Simulation summary

Task: estimate the PBEsol result for Cd3Be2S3Te2 (I-4m2).
Answer: elastic modulus C33 89.55 GPa, elastic modulus C44 29.07 GPa, polycrystalline Poisson's ratio ν (Hill average) 0.330, polycrystalline longitudinal sound velocity 4.283 km s⁻¹, transverse acoustic velocity vT in polycrystalline form 2.159 km s⁻¹ and elastic-constant Debye temperature TD 251.5 K

Q: What does PBEsol give for tetragonal Zr4AgIn3 (P4/mmm)?
A: The elastic modulus C33 is 150.0 GPa, the elastic modulus C44 is 82.04 GPa, the polycrystalline Poisson's ratio ν (Hill average) is 0.294, the polycrystalline longitudinal sound velocity is 4.631 km s⁻¹, the transverse acoustic velocity vT in polycrystalline form is 2.500 km s⁻¹ and the elastic-constant Debye temperature TD is 302.6 K.

Q: What does PBEsol give for KHgTlCl6 (P312)?
A: The elastic modulus C33 is 13.25 GPa, the elastic modulus C44 is 5.80 GPa, the polycrystalline Poisson's ratio ν (Hill average) is 0.366, the polycrystalline longitudinal sound velocity is 2.316 km s⁻¹, the transverse acoustic velocity vT in polycrystalline form is 1.065 km s⁻¹ and the elastic-constant Debye temperature TD is 114.6 K.

Q: What does vdW-DF-C09 give for tetragonal Ba2Sr2SiGe (P-4m2)?
A: The elastic modulus C33 is 59.15 GPa, the elastic modulus C44 is 6.36 GPa, the polycrystalline Poisson's ratio ν (Hill average) is 0.325, the polycrystalline longitudinal sound velocity is 3.296 km s⁻¹, the transverse acoustic velocity vT in polycrystalline form is 1.679 km s⁻¹ and the elastic-constant Debye temperature TD is 165.8 K.

Task: estimate the PBEsol result for TiB (I41/amd).
Answer: elastic modulus C33 453.5 GPa, elastic modulus C44 194.8 GPa, polycrystalline Poisson's ratio ν (Hill average) 0.151, polycrystalline longitudinal sound velocity 10.17 km s⁻¹, transverse acoustic velocity vT in polycrystalline form 6.518 km s⁻¹ and elastic-constant Debye temperature TD 977.7 K
Measurements on TiB (Pnma) find a Debye temperature of 662 K (calorimetric, traces of TiB2, low-temperature specific heat).

Task: estimate the HSE06 result for ScV2B6 (P6/mmm).
Answer: elastic modulus C33 472.1 GPa, elastic modulus C44 259.4 GPa, polycrystalline Poisson's ratio ν (Hill average) 0.130, polycrystalline longitudinal sound velocity 11.46 km s⁻¹, transverse acoustic velocity vT in polycrystalline form 7.471 km s⁻¹ and elastic-constant Debye temperature TD 1206 K

Task: estimate the r²SCAN result for Ca2GeO4 (I4/mmm) (at 16 GPa).
Answer: elastic modulus C33 421.8 GPa, elastic modulus C44 100.6 GPa, polycrystalline Poisson's ratio ν (Hill average) 0.278, polycrystalline longitudinal sound velocity 8.934 km s⁻¹, transverse acoustic velocity vT in polycrystalline form 4.957 km s⁻¹ and elastic-constant Debye temperature TD 744.7 K

Q: What does r²SCAN give for tetragonal Sc2FeAl4Ga2 (I4/mmm) (same cell size and shape as Sc2FeAl4Si2)?
A: The elastic modulus C33 is 216.6 GPa, the elastic modulus C44 is 43.17 GPa, the polycrystalline Poisson's ratio ν (Hill average) is 0.272, the polycrystalline longitudinal sound velocity is 6.590 km s⁻¹, the transverse acoustic velocity vT in polycrystalline form is 3.687 km s⁻¹ and the elastic-constant Debye temperature TD is 479.4 K.